According to r2SCAN+U+rVV10, Li2Mn(SO4)2·2H2O (P21/c) has an electron effective mass of 0.63 m0.

At the HSE06 + SOC level, BaCuN (C2/c) shows an electron effective mass of 0.31 m0.

According to r2SCAN+rVV10, HgInAlTe4 (I-4) has an electron effective mass of 0.18 m0.

At the DFT (r2SCAN) level, K3Cu2PdF9 (P4/mmm) shows an electron effective mass of 3.20 m0.

According to r2SCAN+U, MnV2SbO8 (Cmmm) has an electron effective mass of 1.20 m0.

At the r2SCAN+rVV10 level, SrSe2 (Pnma) shows an electron effective mass of 0.45 m0.

According to r2SCAN+rVV10, CsInSnBr6 (P312) has an electron effective mass of 1.20 m0.

At the DFT (r2SCAN) level, Lu2(CN2)3 (lutetium carbodiimide) (R-3c) shows an electron effective mass of 2.10 m0.

At the r2SCAN+rVV10 level, C18H16N4Pt (C2/c) shows an electron effective mass of 6.10 m0.

At the r2SCAN+rVV10 level, C14H8Br2 (C2/c) shows an electron effective mass of 3.50 m0.

At the r2SCAN+rVV10 level, Cs2ReIBr5 (I4mm) shows an electron effective mass of 2.60 m0.

At the r2SCAN+rVV10 level, C12H10BiI3N2 (P-1) shows an electron effective mass of 4.10 m0.

At the DFT (r2SCAN) level, Ba3CaNp2O9 (C2/m) shows an electron effective mass of 13.00 m0.

At the DFT (r2SCAN) level, Li3Sc2NpSe6 (C2/m) shows an electron effective mass of 0.65 m0.

At the r2SCAN+rVV10 level, Cs2Cd2AsP (P4mm) shows an electron effective mass of 0.27 m0.

At the DFT (r2SCAN) level, TlNpF5 (Immm) shows an electron effective mass of 6.30 m0.

According to DFT (r2SCAN), Pb2(OH)2BrCl (Cm) has an electron effective mass of 0.43 m0.

According to r2SCAN+rVV10, Ag3InTiTe4 (P-43m) has an electron effective mass of 1.90 m0.

According to DFT (r2SCAN), BaAg4S3 (Cmcm) has an electron effective mass of 0.28 m0.

According to r2SCAN+rVV10, W2MoTe4Se2 (P-6m2) has an electron effective mass of 0.68 m0.

At the DFT (r2SCAN) level, Li2AgBrCl2 (Cmc21) shows an electron effective mass of 0.47 m0.

At the r2SCAN+rVV10 level, C10H13NO5 (P-1) shows an electron effective mass of 8.20 m0.

At the r2SCAN+U level, Zn2MnO4 (P4322) shows an electron effective mass of 5.10 m0.

At the DFT (r2SCAN) level, AgPtTeO6 (C2/c) shows an electron effective mass of 1.50 m0.